compound & symmetry & system & theory & remark & result \\
\hline
WMoTe4 & Pmn21 & sheet, 2 layers & r2SCAN+D3(BJ) & - & average distance from each atom to its closest neighbor 2.738 angstrom; vertical distance between the top and bottom atoms 11.26 angstrom; average spacing between adjacent layers 7.133 angstrom \\
Hf2Se3Te & P2/m & neutral Te-on-Se antisite (Te_{Se}) (site 3 of 3), 24-site supercell & r2SCAN+D3(BJ) & - & calculated electronic gap between occupied and empty levels 0.000 eV \\
Al3AuPt2Zr3 & P31m & - & r2SCAN+rVV10 & - & electronic density of states near the Fermi level (within about 0.4 eV) 0.479 states/eV per atom \\
NNi8(111) surface & Fm-3m & film 16.4 angstroms in thickness & HISS & doubtful: this k-mesh is coarse for a metal & WF 4.44 eV \\